{"compound": "a-InZnO (In:Zn = 1:2)", "system": "Zn atom (bonded to 4 O; 3.56 Å from the defect) at an O vacancy holding one H (charge -1; as H on metal; the missing O was bonded to 2 In and 2 Zn; nearest metals Zn at 1.9 Å, In at 2.1 Å, In at 2.3 Å, Zn at 2.7 Å and Zn at 3.2 Å)", "method": "r2SCAN", "remark": "not checked against measurements; a learned potential made the glass; it may ionize in a larger cell; metals trap two of the electrons, and in HSE06 such forms are almost never as stable as charge +1; without the cell's charged background, about 0.2 eV higher per unit of positive charge; with the core hole its sign may differ", "initial-state Zn 1s core-level shift (CLS) from the mean Zn binding energy in the defect-free film [eV]": -0.13, "initial-state Zn 1s core-level shift (CLS) from the same atom's binding energy in the pristine structure [eV]": -0.21}